- Ge–N bond scission by H₃PO₄(aq) in the Ge(OH)₃-NHGe(OH)₃ cluster model of an oxidized Ge nitride surface, 3 extra explicit H2O, [etchant] = 1 M, associative pathway: LC-ωPBE-D3(BJ)/SMD//B3LYP-D4 (remark: this method missed its lab check) overall free-energy barrier ΔG‡ (25 °C, largest climb from the reactants or any earlier minimum) 17.1 kJ mol⁻¹, log10 of the reaction rate per bond in 1/s from the Eyring equation at 25 °C with 1 M etchant 9.8
- aqueous half-reaction [IrCl(H2O)5]³⁺ + e⁻ ⇌ [IrCl(H2O)5]²⁺: r2SCAN-D4/SMD//B3LYP-D4 with 12 explicit outer waters (remark: the method's mean absolute error on like measurements is 0.30 V) standard reduction potential vs. SHE 1.45 V
- amorphous InGaZnO4 of low density (5.53 g/cm³): DFT-r2SCAN (remark: a learned potential made the glass) fraction of 4-fold coordinated Ga atoms 82 %, fraction of 5-fold coordinated Ga atoms 17 %, fraction of 6-fold coordinated Ga atoms 1 %
- clean hexagonal La₂O₃(0001), surface O atom (bonded to 6 La; 2.1 Å below the surface's top heavy atom; one of 9 alike): HSE06 ΔSCF on r2SCAN+rVV10 geometries (remark: its lab check passed, but had no case like this; the substrate's O line converged slowly; a little less sure, as it converged slowly) O 1s core-level shift with respect to the substrate line -0.25 eV
- aqueous-phase hydrolysis of the Si-Ge linkage by water in the SiH(GeH₃)(OH)-GeH₃ cluster representing SiGe, 3 additional explicit water molecules, pure water, direct pathway without an adduct: ωB97M-V/SMD//B3LYP-D4 (remark: this method missed its lab check; the change with temperature is unreliable; ωB97M-V's barriers for Ge and SiGe are far above those from measured etch rates) overall free-energy barrier ΔG‡ (80 °C, largest climb from the reactants or any earlier minimum) 92.1 kJ mol⁻¹, per-bond log10 TST rate (rate in s⁻¹) in water alone at T = 80 °C -0.8, overall free-energy barrier ΔG‡ (160 °C, largest climb from the reactants or any earlier minimum) 105.7 kJ mol⁻¹, per-bond log10 TST rate (rate in s⁻¹) in water alone at T = 160 °C 0.2
- an N dangling bond (backed by three Ga) near the interface of SiO2 on the polar faces of GaN, 0.8 Å into the GaN from interface 2, the N face, (000-1), of GaN against SiO2, total charge 0, reaction: N• + H2 → N-H + H: LC-ωPBE (remark: one path at one site in one model; a higher saddle may be missing; not checked against measurements) activation energy of the forward reaction 0.67 eV, barrier height for the reverse reaction 1.23 eV
- a-In-Ga-O (cation ratio In:Ga = 1:1), Ga atom (bonded to 5 O; 3.76 Å from the defect) at interstitial H (charge +1; as a hydroxyl; nearest metals Ga at 2.4 Å, In at 2.6 Å, In at 2.6 Å, In at 2.9 Å and In at 3.2 Å): DFT-r2SCAN (remark: such values missed their lab check; a learned potential made the glass) ⁷¹Ga quadrupolar coupling constant C_Q 13.2 MHz, electric-field-gradient (EFG) asymmetry η 0.44
- interstitial F at the coincidence interface of B20 CoSi(001) with Ti-terminated TiN(111), one solute atom per 1.15 nm², matched at 6:15 surface cells, rotated by 0°, TiN strained by 1.5% and -2.4%: RPBE (remark: the same calculation in r2SCAN missed its lab check; an idealized interface, with no sites tried inside the TiN; the interface was relaxed in a higher electronic state; the conductor would break within itself first) Rice-Wang embrittlement energy per solute atom, signed negative for embrittlers and positive for cohesion enhancers, solute ending up on the TiN fracture surface -3.22 eV
- gaseous MoMeF2⁻, quintet, anion of: difluoro(methyl)molybdenum: ωB97X-D3(BJ) zero-point energy 1.002 eV, min. harmonic vib. freq. 45 cm-1, maximum harmonic wavenumber ν̃_max 3067 cm-1
- As dangling bond (backed by one Al, one Ga and one In) with added H near the interface of Al2O3 on As-terminated In0.5Ga0.5As(001), 0.8 Å deep in In₀.₅Ga₀.₅As, measured from interface 2, its As-terminated (001) bottom face adjoining Al₂O₃: DFT-HSE06 (remark: one site in one model) total spin magnetisation in charge state 0 0.00 Bohr magnetons
- bare Cu(111) vs. a-SiO₂ (4.1 OH/nm²), initial uptake of HfCl4 after the inhibitor 2,2,6,6-tetramethyl-3,5-heptanedione (enol) (100 Pa; a layer with a one-molecule gap in each cell wherever it stays), precursor pressure at the surface 10 Pa: transition-state theory on r2SCAN+rVV10 (no better than guessing on published processes) (remark: this method missed its lab check on sticking probabilities; first steps on ideal surfaces, not a film's selectivity; one patch of a glass that a learned potential made; the slab has a lower form; this approach missed its lab check on selectivity; uptake on Cu(111) is rough; uptake on SiO2 may be too low) log10 of the uptake rate ratio of Cu(111) to SiO₂ at 150 °C 0.0
- gaseous GaHI, name: hydridoiodogallium: B2GP-PLYP-D3(BJ)//ωB97X-D3(BJ) (remark: not checked against measurements) ionisation energy (vertical) 8.06 eV, adiabatic ionisation potential (AIP) 7.12 eV, AEA 2.10 eV
- GaF3(01-12) at its fivefold site, reaction GaCl* + 2 F* → Ga vacancy + GaF2Cl(g) at a top Ga atom (originally bonded to 5 F), 2.01 nm² cell: rev-vdW-DF2//r2SCAN+rVV10 (remark: not checked against measurements; a state may be metastable) energy cost of releasing the etch product from the surface into the gas phase 3.40 eV
- rutile SnO₂, missing Sn atom, charge -1, spin 1/2, about C1 symmetry, nucleus: O with 1 O at 1.31 Å and 2 Sn at 2.25 to 2.26 Å, 1.31 Å from the atom with the most spin: DFT-HSE06 (remark: the state is in doubt) p contribution to the site's PAW-sphere spin magnetisation 0.281 electrons
- diamond (C), F interstitial, charge state +1: DFT-r2SCAN (remark: rough, as an atom is too loosely held to be harmonic) radial force constant kr between F and each of its 2 nearest C neighbours 27.6 eV/Å², F–C bond-stretching force constant k (3rd–4th closest C atoms) 15.9 eV/Å²
- gas-phase dissociation W(CO)4(CNMe)⁺ → W(CO)4 + CNMe⁺, CNMe: methyl isocyanide: ωB97M-V//ωB97X-D3(BJ) (remark: not checked against measurements; far from the other functionals) dissociation energy at 0 K 6.45 eV
- dissociation of adsorbed SiHI into adsorbed SiI and H on Ni/Si-terminated NiSi(010) (b < a < c setting): RPBE//rev-vdW-DF2 activation energy (Ea) relative to the adsorbed reactant state 0.23 eV
- scission of the Si-N bond of Si(NH₂)F₂-N(SiH₃)₂ (a Si3N4 model cluster) by HF₂⁻ in aqueous solution, 3 extra explicit H2O, [etchant] = 1 M, associative pathway: r2SCAN-D4/SMD//B3LYP-D4 (remark: this method missed its lab check; the change with temperature is unreliable; probably overstates the barrier, as another protonated group would leave first; ωB97M-V's Si-N barriers are far below those from measured etch rates) log10 of the reaction rate per bond in 1/s from the Eyring equation at 80 °C with 1 M etchant 2.7
- MoF₆ adsorbed on the Si-terminated Mo₃Si(110) surface: r2SCAN+rVV10//rev-vdW-DF2 (remark: the same calculation in rev-vdW-DF2 missed its lab check on binding energies) ΔG of adsorption at 200 °C and a pressure of 10 Pa, harmonic adsorbate model -1.45 eV, ΔG of adsorption at 300 °C and a pressure of 10 Pa, harmonic adsorbate model -1.22 eV, ΔG of adsorption at 400 °C and a pressure of 10 Pa, harmonic adsorbate model -1.00 eV
- monoclinic HfO₂, Ta interstitial, charge -1, atom: Ta with 6 O at 2.09 to 2.34 Å and 4 Hf at 2.61 to 2.85 Å, part of the defect: DFT-r2SCAN net Bader charge on Ta in the ground state 1.13 e
- polar orthorhombic (Pca21) Hf₀.₅Zr₀.₅O₂ with Ca on 3.12% of the cation sites and compensating vacancies on 1.56% of the O sites, (001) film, biaxial strain ε = +2%, one quasi-random cation arrangement in a Zr₁₆Hf₁₅CaO₆₃ cell: DFT (LDA) (remark: not checked against measurements) cell parameter a 5.303 Å, lattice parameter b 5.101 Å, c-axis length 4.969 Å
- RuSi (space group #221), substrate-free layer, 0.82 nm thick, parallel to the (110) plane, d = 4 ML, current parallel to [001], T = 300 K: RPBE on rescaled r2SCAN geometries (remark: not checked against measurements) Sharvin conductance per unit width 8.58 G₀/nm, G_ballistic/A 0.798 ×10¹⁵ S/m², (G_bal/A)/(G_bal/A)_bulk 1.80, bulk-normalized conductivity (CRTA, same τ as bulk) 1.08
- amorphous In-Ga-Zn oxide (In:Ga:Zn = 1:3:6), O atom (bonded to 1 Ga and 3 Zn; 2.76 Å from the defect) at an O vacancy (charge 0; the missing O was bonded to 2 Ga and 1 Zn; nearest metals Ga at 1.3 Å, Ga at 1.7 Å, Zn at 2.3 Å, Ga at 3.1 Å and Zn at 3.1 Å): HSE06 on r2SCAN geometries (remark: such values missed their lab check; a learned potential made the glass) NQCC C_Q for ¹⁷O 2.32 MHz
- amorphous 3:1:1 indium-gallium-zinc oxide, Zn atom (bonded to 4 O; 3.26 Å from the defect) at an O vacancy (charge 0; the missing O was bonded to 3 In; nearest metals In at 1.7 Å, In at 2.0 Å, In at 2.6 Å, Zn at 3.3 Å and In at 3.6 Å): HSE06 on r2SCAN geometries (remark: such values missed their lab check; a learned potential made the glass) QCC C_Q for Zn-67 20.4 MHz
- the gas-phase dissociative ionization e⁻ + TeH(tBu) → TeH⁺ + tBu + 2 e⁻: r2SCAN-D4//ωB97X-D3(BJ) (remark: not checked against measurements) thermochemical threshold Eth(0 K) 10.80 eV
- a 5-layer stack of WS2 in AbA BcB CbC BcB CaC stacking, sites lettered from the bottom, anions in capitals: HSE06 on r2SCAN+rVV10 geometries (remark: not checked against measurements) energy of the conduction band bottom at K with the top-side vacuum level set to zero -3.897 eV, fraction of the CBM state localized on layer 1 from the bottom 100 %, fraction of the CBM state localized on layer 2 from the bottom 0.00 %, fraction of the CBM state localized on layer 3 from the bottom 0.00 %, fraction of the CBM state localized on layer 4 from the bottom 0.00 %, fraction of the CBM state localized on layer 5 from the bottom 0.00 %
- B2 TiRh: r2SCAN + SOC (remark: not checked against measurements; the lattice has imaginary phonons at 295 K in one or more functionals) Sharvin conductance per unit area through the (001) plane 1.35 ×10¹⁵ S/m², Sharvin conductance per unit area through the (110) plane 1.36 ×10¹⁵ S/m², Sharvin conductance per unit area through the (111) plane 1.38 ×10¹⁵ S/m², mean ballistic G/A, averaged over all planes 1.36 ×10¹⁵ S/m²
- isolated neutral Co–Ag diatomic system, most stable electronic state found within the spin-unrestricted approach: scalar-relativistic Hartree-Fock (remark: unlike r2SCAN's) difference between the numbers of majority- and minority-spin electrons at 1.8 Å 4, difference between the numbers of majority- and minority-spin electrons at 2 Å 4, difference between the numbers of majority- and minority-spin electrons at 2.2 Å 4
- InN: DFT-r2SCAN radial distance R of the 3 nearest In atoms from N 2.16 Å, radial force constant kr between N and each of its 3 nearest In neighbours 7.0 eV/Å², d(N–In) for the 4th nearest In atom 2.17 Å, spring constant along the line from nitrogen to the 4th closest indium atom 6.5 eV/Å²
- sublimation 1/2 In2(C6H9F3NO)2(Me)4(s) → InC8F3H15NO(g) (C6H9F3NO has SMILES CC(C)(C)N=C([O-])C(F)(F)F), ordered model of a disordered molecular solid, space group P21/c, 2 formula units in the primitive cell, assumed isostructural with the aluminum analog: r2SCAN-D4//rev-vdW-DF2 (remark: the same calculation in rev-vdW-DF2 missed its lab check on differences between like compounds) static energy of sublimation ΔE_sub, phonons and molecular vibrations excluded 104.9 kJ mol⁻¹, sublimation enthalpy at 298 K, estimated as the static lattice energy magnitude minus 2RT 99.9 kJ mol⁻¹
- a shorted capacitor of tetragonal (P4mm) PbTiO3 (001) between MoO2-ended SrMoO3(001) electrodes, 17 cation planes thick, ending in PbO, cubic perovskite SrMoO3 strained to fit the film, abrupt single-domain model: HSE06 band edges on the r2SCAN+rVV10 line-up (remark: this method missed its lab check; sensitive to the k-mesh; carriers spilled into the film in r2SCAN+rVV10, so barriers and fields reflect a pinned band edge, not the interface) Φn (P pointing away from the interface) 0.77 eV, n-type Schottky barrier with polarisation pointing towards the interface -0.11 eV, hole injection barrier at the electrode from which the polarization points away 2.11 eV, hole barrier height for polarization directed toward the interface 3.00 eV
- protolytic elimination of HF from HfF₄ + HI to form HfF₃I in the gas phase: transition-state theory with Eckart tunneling on CCSD(T)//ωB97X-D3(BJ) (remark: the same calculation in ωB97M-V missed its lab check on rates; its basis overbinds saddles with such heavy atoms, so the barrier is probably too low) log10 of the bimolecular rate constant in cm³/(molecule·s) at 100 °C (high-pressure limit) -17.0, log10 of the bimolecular rate constant in cm³/(molecule·s) at 200 °C (high-pressure limit) -16.1, log10 of the bimolecular rate constant in cm³/(molecule·s) at 300 °C (high-pressure limit) -15.5, log10 of the bimolecular rate constant in cm³/(molecule·s) at 400 °C (high-pressure limit) -15.0